Calculated properties

At the HSE06 level, VCr3B2 (Fmm2) shows an electronic DOS in a window of about ±0.4 eV centered on the Fermi energy of 0.438 states/eV per atom and an ω_max(Γ) of the simulation cell of 709.7 cm-1.
At the PBEsol level, NiPtCu2 (C2/m) shows an electronic DOS in a window of about ±0.4 eV centered on the Fermi energy of 0.909 states/eV per atom, a spin polarization P close to the Fermi level of -12.15 %, an ω_max(Γ) of the simulation cell of 282.1 cm-1 and a max. atomic spin moment ms of 0.169 μB.
At the r²SCAN level, MgHfNiPd (Cmm2) shows an electronic DOS in a window of about ±0.4 eV centered on the Fermi energy of 0.550 states/eV per atom, an ω_max(Γ) of the simulation cell of 281.8 cm-1 and an energy of mixing ΔE_mix (reference states: MgHfPd2 and MgHfNi2, both in space group P4/mmm) of 11.43 meV per atom.
According to HSE06, Nb2Mn (I4/mcm) has an electronic DOS in a window of about ±0.4 eV centered on the Fermi energy of 0.782 states/eV per atom, a spin polarization P close to the Fermi level of -4.44 % and a max. atomic spin moment ms of 3.356 μB.
According to LAK, NbMo2W (P4/mmm) has an electronic DOS in a window of about ±0.4 eV centered on the Fermi energy of 0.448 states/eV per atom.
According to v2-sregTM, PtNiAgAl3 (P4mm) has an electronic DOS in a window of about ±0.4 eV centered on the Fermi energy of 0.319 states/eV per atom.
At the r²SCAN level, LaAg2In (Fm-3m) shows an electronic DOS in a window of about ±0.4 eV centered on the Fermi energy of 0.433 states/eV per atom.
At the MS0 level, SiC2As4 (Pn-3m) shows an electronic DOS in a window of about ±0.4 eV centered on the Fermi energy of 0.741 states/eV per atom.
According to rVV10, Pt4Te3SSe4 (Cm) has an electronic DOS in a window of about ±0.4 eV centered on the Fermi energy of 0.344 states/eV per atom, a modulus of rigidity (Hill average) of 28.15 GPa, a VRH-averaged elastic modulus E of 71.50 GPa, an ω_max(Γ) of the simulation cell of 255.9 cm-1, an energy of mixing ΔE_mix (reference states: PtSSe and PtTeSe, both in space group P2/m) of 11.22 meV per atom and a Hill-averaged Poisson ratio of 0.270.
At the optB86b-vdW level, HgSiTe (P3m1) shows an electronic DOS in a window of about ±0.4 eV centered on the Fermi energy of 0.341 states/eV per atom.
At the rVV10 level, NbMoCr2C2 (P4mm) shows an electronic DOS in a window of about ±0.4 eV centered on the Fermi energy of 0.674 states/eV per atom.
According to HSE06, Mg2IrCu3 (R-3m) has an electronic DOS in a window of about ±0.4 eV centered on the Fermi energy of 0.308 states/eV per atom.
At the SCAN level, La3Ti3Al2C2 (Fmmm) shows an electronic DOS in a window of about ±0.4 eV centered on the Fermi energy of 0.831 states/eV per atom.
At the SOGGA11 level, TiRhCo2 (P4/mmm) shows an electronic DOS in a window of about ±0.4 eV centered on the Fermi energy of 1.471 states/eV per atom.
At the HSE06 level, HgSnBiAs (I212121) shows an electronic DOS in a window of about ±0.4 eV centered on the Fermi energy of 0.116 states/eV per atom.
According to HSE03+SOC, Al3BP3Sb (Pmm2) has an electronic DOS in a window of about ±0.4 eV centered on the Fermi energy of 0.047 states/eV per atom.